DFT results

At the r²SCAN level, a (110)-oriented surface of Nb₂Mo₂CN₃ (No. 10) (10.2 Å film) shows a nearest-neighbor distance averaged over all atoms of 2.125 Å, a film thickness t from the outermost nuclear positions of 9.064 Å and a shortest interatomic contact of 2.048 Å.